{"compound": "gaseous GeH2F", "system": "name: fluorogermyl radical", "method": "G0W0@ωB97X-D3(BJ)//ωB97X-D3(BJ)", "remark": "not checked against measurements", "electron binding energy of occupied level 7, numbered downward from the highest with degenerate levels taken together [eV]": 15.3, "electron binding energy of occupied level 8, numbered downward from the highest with degenerate levels taken together [eV]": 18.6, "electron binding energy of occupied level 9, numbered downward from the highest with degenerate levels taken together [eV]": 19.2, "electron binding energy of occupied level 10, numbered downward from the highest with degenerate levels taken together [eV]": 35.8}